First-principles data

bilayer Nb3WSe8 | r²SCAN+rVV10 (remark: this method failed a lab check: work of separation) | work of separation 0.374 J/m²
R-3m MgB9N(0001) on Fd-3m MgAl2O4(111) | r²SCAN+rVV10 | work of separation 3.02 J/m² | shortest distance across 1.62 Å | interface dipole 3.76 eV
Ta(100) [Im-3m] on a Ba3GeO(010) [Pnma] substrate | r²SCAN+rVV10 (remark: this method failed a lab check: work of separation) | work of separation 1.37 J/m²
La3TaO7(110) [Cmcm] on a MgBr2(0001) [P-3m1] substrate | r²SCAN+rVV10 | work of separation 0.455 J/m² | shortest distance across 1.90 Å | interface dipole -1.78 eV
BaTiO3(11-20) [R3m] on a BaTe2(112) [I4/mcm] substrate | r²SCAN+rVV10 | work of separation 0.954 J/m² | shortest distance across 2.48 Å | interface dipole -0.217 eV
WSi2(110) [I4/mmm] on a MgAu(111) [Pm-3m] substrate | r²SCAN+rVV10 | work of separation 2.56 J/m² | shortest distance across 2.47 Å | contact potential -0.0692 eV
ZnSe(110) [F-43m] on a Zn3P2(100) [P42/nmc] substrate, lattice match 2 | r²SCAN+rVV10 | work of separation 1.26 J/m² | shortest distance across 2.33 Å | interface dipole 0.0962 eV
Ti5Al2C3(0001) [R-3m] on a C(0001) [P63/mmc] substrate | r²SCAN+rVV10 | work of separation 2.34 J/m² | shortest distance across 2.21 Å | contact potential 0.476 eV